How well do first-principles methods describe MgBr2 (P-3m1)?

Formation energy: calculated: optB88-vdW -1.59 eV/atom; DFT-PBEsol -1.508 eV/atom; vdW-DF-cx -1.542 eV/atom; revPBE+D3 -1.534 eV/atom; DFT-PBE -1.509 eV/atom; PBE0 -1.671 eV/atom; DFT (r2SCAN) -1.719 eV/atom; vdW-DF3-opt2 -1.539 eV/atom; DFT (LDA) -1.52 eV/atom; r2SCAN+D4 -1.727 eV/atom; MACE-MPA-0 (a learned potential that was trained on PBE), at its own relaxed structure and not DFT's -1.505 eV/atom; LAK -1.652 eV/atom; hybrid DFT (HSE06) -1.662 eV/atom; HSE06+D3 -1.674 eV/atom | experiment: -121.7 kcal/mol, or -1.759 eV/atom (formation enthalpy); -524 kJ/mol, or -1.81 eV/atom (formation enthalpy, CdI2 type); -524.3 kJ/mol, or -1.811 eV/atom (formation enthalpy, hexagonal, 298 K)
Cohesive energy: calculated: RPA, on the r2SCAN+rVV10 structure 3.02 eV/atom; AFQMC, on the r2SCAN+rVV10 structure 3.23 eV/atom; r2SCAN+rVV10 3.3 eV/atom; diffusion Monte Carlo, on the r2SCAN+rVV10 structure 3.2 eV/atom; DFT (r2SCAN) 3.17 eV/atom | experiment: 3.12 eV per atom (heats of formation); 214 kcal/mol, or 3.093 eV per atom (298 K); 222.9 kcal/mol, or 3.222 eV per atom
Band gap: calculated: DFT-PBEsol 4.40 eV; DFT-PBE 4.45 eV; PBE0 6.48 eV; r2SCANh 5.90 eV; MS2 5.41 eV; rev-vdW-DF2 4.13 eV; OFR2 4.79 eV; rVV10 3.83 eV; PBE+D3 4.37 eV; DFT (LDA) 3.89 eV; DFT (r2SCAN) 5.27 eV; r2SCAN+rVV10 5.12 eV; hybrid DFT (HSE06) 5.58 eV; vdW-DF2 3.77 eV | experiment: 8.2 eV